Calculated properties

crystal & space group & method & result \\
\hline
Al3As5B2 & Imm2, orthorhombic & PBEsol & harmonic average of the effective mass of holes over crystal directions 0.247 m_0; GH 56.09 GPa; Young's modulus E in the Hill approximation 138.8 GPa; Poisson's ratio νH in the Hill approximation 0.237; HV (empirical estimate) 8.469 GPa \\
BeMgSe2 & P-4m2, tetragonal & TASK & harmonic average of the effective mass of holes over crystal directions 0.576 m_0 \\
GeP4SiZn2 & I-4, tetragonal & PBEsol & harmonic average of the effective mass of holes over crystal directions 0.273 m_0; GH 53.14 GPa; Young's modulus E in the Hill approximation 132.6 GPa; elastic stiffness c11 137.2 GPa; elastic stiffness c12 61.62 GPa \\
Al2S2Se & I41md, tetragonal & r²SCAN & harmonic average of the effective mass of holes over crystal directions 1.922 m_0 \\
Al2Ga2InP5 & R3m, rhombohedral & r²SCAN & harmonic average of the effective mass of holes over crystal directions 0.337 m_0 \\
AuS2Sc & R-3m, rhombohedral & PBEsol & harmonic average of the effective mass of holes over crystal directions 0.382 m_0; GH 17.21 GPa; Young's modulus E in the Hill approximation 47.72 GPa; elastic stiffness c11 78.21 GPa; elastic stiffness c12 35.13 GPa \\
KAlGeO4 & I-4 & r²SCAN+D3(BJ)-ATM & harmonic average of the effective mass of holes over crystal directions 3.626 m_0 \\
HgLi2SeSnTe3 & Cm, monoclinic & r²SCAN & harmonic average of the effective mass of holes over crystal directions 0.351 m_0; GH 11.97 GPa; Young's modulus E in the Hill approximation 31.49 GPa; Poisson's ratio νH in the Hill approximation 0.316; longitudinal wave speed cL in a polycrystal 2.899 km/s \\
Al2Se2Te & I41md, tetragonal & LDA & harmonic average of the effective mass of holes over crystal directions 1.482 m_0 \\
Cd3STe3Zn & R3m, rhombohedral & r²SCAN & harmonic average of the effective mass of holes over crystal directions 0.231 m_0 \\
HgI4Pb2 & C2/m, monoclinic & PBEsol & harmonic average of the effective mass of holes over crystal directions 0.644 m_0; GH 3.26 GPa; Young's modulus E in the Hill approximation 8.18 GPa; Poisson's ratio νH in the Hill approximation 0.254; longitudinal wave speed cL in a polycrystal 1.320 km/s \\
CdLi2SnTe4 & I-4, tetragonal & rVV10 & harmonic average of the effective mass of holes over crystal directions 0.348 m_0 \\